When an O atom (bonded to 3 In and 1 Zn; 3.54 Å from the defect) at interstitial H (charge -1; as H on metal; nearest metals In at 1.8 Å, In at 2.0 Å, Ga at 2.1 Å, In at 2.6 Å and In at 3.5 Å) in non-crystalline In–Ga–Zn oxide with [In]:[Ga]:[Zn] = 4:2:3 is calculated with r2SCAN (remark: not checked against measurements; a learned potential made the glass; usually not the lowest form at this charge; without the cell's charged background, about 0.2 eV higher per unit of positive charge; with the core hole its sign may differ), the initial-state O 1s core-level binding energy shift relative to the O average in the defect-free film is -0.40 eV and the O 1s BE shift (initial state only, same atom, defective minus pristine) is -0.22 eV.
When an isolated Cu adatom on 2 ML of pseudomorphic W on Mo(110) is calculated with PBEsol (remark: not checked against measurements; the added element's arrangement is assumed), the lowest hopping diffusion barrier is 0.318 eV.
We ran PBEsol ΔSCF on r²SCAN+rVV10 geometries on a C atom (in C6H14NSi; bonded to 3 H and C; one of 4 alike) of reacted SiH3(NiPr2) (split into C6H14NSi (on Rh) and 3 × H (on Rh)) on adsorbate-free Rh(111) (surface coverage 1.01 nm⁻²) (remark: not checked against measurements; other products may be lower; the hole is probably overscreened in this small cell; a charge-transfer final state, so the main line may lie higher) and found that its E_B(C 1s) + Φ(adsorbate-free surface) − E_B(C 1s, C bonded to 3 H and C in SiH3(NiPr2) gas) is -0.43 eV.
When an isolated Mg adatom on Ru(0001) is calculated with transition-state theory on RPBE with r²SCAN+rVV10's prefactor (remark: the same calculation in r2SCAN+rVV10 missed its lab check on barriers; only a scale, as the barrier is under 3 kT), the rate constant k_hop(25 °C) per path, easiest direction is 2.5e+11 s⁻¹, the rate constant k_hop(100 °C) per path, easiest direction is 3.9e+11 s⁻¹, the rate constant k_hop(250 °C) per path, easiest direction is 6.5e+11 s⁻¹ and the rate constant k_hop(400 °C) per path, easiest direction is 8.6e+11 s⁻¹.
We ran r2SCAN on an O atom (bonded to 2 In and 1 Ga; 3.64 Å from the defect) at interstitial H (charge -1; as a hydroxyl; nearest metals In at 2.6 Å, In at 2.8 Å, In at 2.9 Å, Ga at 3.0 Å and In at 3.1 Å) in non-crystalline In–Ga–Zn oxide with [In]:[Ga]:[Zn] = 2:2:1 (remark: such values missed their lab check; a learned potential made the glass; the structure isn't a minimum in HSE06; metals trap two of the electrons, and in HSE06 such forms are almost never as stable as charge +1; includes a lasting rearrangement of the glass) and found that its ¹⁷O QCC (C_Q) is 4.83 MHz and its asymmetry η_Q of the quadrupole coupling tensor is 0.85.
When an O atom (bonded to 1 In, 1 Ga and 1 Zn; 3.23 Å from the defect) at an O vacancy holding one H (charge +1; as H on metal; the missing O was bonded to 2 In and 2 Zn; nearest metals In at 2.0 Å, Zn at 2.2 Å, In at 2.2 Å, Zn at 2.3 Å and Ga at 3.4 Å) in low-density amorphous structure of InGaZnO4 at 5.24 grams per cubic centimetre is calculated with r2SCAN (remark: such values missed their lab check; a learned potential made the glass; the sign means little, as η is near 1), the ¹⁷O QCC (C_Q) is 2.87 MHz and the asymmetry η_Q of the quadrupole coupling tensor is 0.97.
When an O atom (neighbours Ga at 1.85 Å (which has 4 O), Zn at 2.03 Å (4 O), In at 2.13 Å (5 O); 3.26 Å from the defect) at an O vacancy (charge +2; the missing O was bonded to 3 In; nearest metals In at 2.3 Å, In at 2.5 Å, In at 3.0 Å, In at 3.2 Å and In at 3.3 Å) in amorphous In-Ga-Zn oxide (In:Ga:Zn = 5:1:6) (1 eV broadening, energy scale calibrated to ZnO's measured peak) is calculated with r²SCAN with a full core hole (remark: not checked against measurements; a learned potential made the glass; includes a lasting rearrangement of the glass), the oxygen K-edge photoabsorption cross section at peak 1 of 2 is 1.02 Mb and the O K-edge absorption cross section at the 2nd of 2 peaks is 0.80 Mb.
We ran HSE06//r²SCAN+rVV10 on the reaction HCl(g) → HCl(surface, split or whole) on β-Si3N4(0001) (6.0 NH2/nm², 6.0 NH/nm²) after uptake of 0.7 HCl/nm² (simulation cell with a 1.50 nm² cross-section parallel to the surface) (remark: not checked against measurements) and found that its mean energy of reaction for building up this coverage from zero is -0.76 eV.
When an isolated pair of neutral As and Ir atoms (lowest electronic state found) is calculated with scalar-relativistic r²SCAN, the HOMO energy at 0.35 Å is -3.86 eV, the HOMO energy at 0.4 Å is -4.08 eV, the HOMO energy at 0.45 Å is -4.38 eV, the HOMO energy at 0.5 Å is -4.34 eV, the HOMO energy at 0.6 Å is -4.15 eV and the HOMO energy at 0.7 Å is -4.38 eV.
When the Σ53 (720)[001] symmetric tilt grain boundary in fcc Ir is calculated with PBEsol (remark: the same calculation in r2SCAN missed its lab check), the grain boundary energy per unit area is 2.160 J/m2.
We ran PBEsol on HfO2 with the monoclinic P21/c structure and dual cation substitution by Gd (12.5%) and Ta (12.5%) (fully relaxed Hf24Gd4Ta4O64 supercell, one special quasi-random structure) (remark: not checked against measurements) and found that its relative energy (polar Pca2_1 phase = 0) is -37.0 meV per formula unit.
When the decomposition step of surface-bound cyclic CH2CH2CH2CHCH to cyclic CH2CH2CHCHCH plus adsorbed H on Cu(111) is calculated with RPBE//rev-vdW-DF2 (remark: the reactant is unbound in this method, so this means little), the transition-state energy relative to the adsorbed reactant is 1.43 eV.